At the rev-vdW-DF2 level, Ir(C₂H₄)₂(acetylacetonate) adsorbed on the Ir(111) surface pre-covered by 5.0 C₂H₅ species per nm² (1.61 nm² cell, acac: acetylacetonate) shows a max. Ir-C bond length (adsorbate) of 2.12 angstrom, a longest C–C bond in the adsorbed species of 1.50 angstrom, a max. Ir-O bond length (adsorbate) of 2.05 angstrom and a length of the C–O bond in the adsorbed state of 1.29 angstrom.